When TiF (P63mc) (at 10 GPa) is calculated with DFT-LDA, the density of states within about 0.2 eV of the Fermi level is 1.018 states/eV per atom, the spin polarisation near the Fermi level is -12.36 %, the largest spin moment on one atom is 0.326 μB and the enthalpy relative to the P42/mmc structure is -106.8 meV/atom.

When NbAsI (Cm) (-4.5% uniaxial strain along [100]) is calculated with DFT (PBE), the density of states within about 0.2 eV of the Fermi level is 0.606 states/eV per atom, the energy relative to the unstrained cell is 2.659 meV/atom and the uniaxial stress, positive in tension is 0.039 GPa.

We ran DFT (PBEsol) on Sr2CrWO6 (Fm-3m) and found that its density of states within about 0.2 eV of the Fermi level is 0.146 states/eV per atom, its spin polarisation near the Fermi level is -100 % and its largest spin moment on one atom is 2.208 μB.

When GeIn$_{2}$S$_{2}$Te$_{2}$ (Imm2, no. 44) (on the lattice of GeAs2S2Te2) is calculated with DFT (PBE) (remark: doubtful), the density of states within about 0.2 eV of the Fermi level is 0.249 states/eV per atom.

We ran DFT (PBE) on MnRh$_{2}$Ge (Fm$\bar{3}$m, no. 225) (on the lattice of MnCo2Ge) and found that its density of states within about 0.2 eV of the Fermi level is 0.511 states/eV per atom, its mean Fermi velocity is 3.698 10⁵ m/s, its spin polarisation near the Fermi level is -15.37 %, its largest spin moment on one atom is 3.471 μB, its Drude plasma energy (mean over directions) is 4.771 eV and its resistivity times mean free path, ρλ (mean over directions) is 11.66 10⁻¹⁶ Ω m².

We ran DFT (PBE) on Ru$_{2}$NbVN$_{4}$ (Cm, no. 8) (+2.4% biaxial strain in the (001) plane, other dimensions held) and found that its density of states within about 0.2 eV of the Fermi level is 0.571 states/eV per atom, its energy relative to the unstrained cell is 21.28 meV/atom and its mean in-plane stress, positive in tension is 13.07 GPa.

When LiPd$_{2}$Sn (Fm$\bar{3}$m, no. 225) is calculated with BLYP, the density of states within about 0.2 eV of the Fermi level is 0.420 states/eV per atom, the mean Fermi velocity is 8.375 10⁵ m/s, the shear modulus (Hill average) is 18.25 GPa, the Young's modulus (Hill average) is 51.05 GPa, the elastic constant C11 is 93.24 GPa and the elastic constant C12 is 79.53 GPa.

When HfZrC$_{2}$ (R$\bar{3}$m, no. 166) (-1% biaxial strain in the (0001) plane) is calculated with DFT (PBEsol), the density of states within about 0.2 eV of the Fermi level is 0.147 states/eV per atom, the energy relative to the unstrained cell is 4.216 meV/atom and the mean in-plane stress, positive in tension is -5.404 GPa.